DFT results

Formula & Space group & Case & Theory & Remark & ²⁹Si isotropic hf coupling (A$_{xx}$ + A$_{yy}$ + A$_{zz}$)/3 [MHz] & b(²⁹Si) (A∥ = a + 2b) [MHz] \\
\hline
α-quartz SiO2 & P3221 & B on Si's site, charge 0, spin 1/2, about C1 symmetry, nucleus: Si with 4 O at 1.60 to 1.66 Å, 1.66 Å from the atom with the most spin & PBEsol on HSE06 geometries & the isotropic part lacks core polarization & 38.5 & -0.87 \\
3C-carborundum & - & $\mathrm{F_{C}}$ defect, 3C polytype, charge +2, spin 1/2, about C3v symmetry, nucleus: Si with 3 C at 1.81 to 1.82 Å, with the most spin, mean of 3 alike & DD-PBE0 on HSE06 geometries & probably depends on the cell's size; the isotropic part lacks core polarization & -23.8 & -13.6 \\
elemental silicon & - & $\mathrm{Re_{Si}}$ defect, charge +1, spin 1, about Td symmetry, nucleus: Si with 3 Si at 2.37 Å and 1 Re at 2.41 Å, 2.41 Å from the atom with the most spin, mean of 4 alike & r²SCAN on HSE06 geometries & the isotropic part lacks core polarization & 25.8 & 0.89 \\
zincblende SiGe & F$\bar{4}$3m, cubic & $\mathrm{v_{Si}}$ defect, an ordered alloy, charge -2, spin 1, about C3v symmetry, nucleus: Si with 4 Ge at 2.40 to 2.41 Å, 6.22 Å from the atom with the most spin, mean of 6 alike & DD-PBE0 on HSE06 geometries & the ground state is unsure; the isotropic part lacks core polarization & -4.86 & -1.08 \\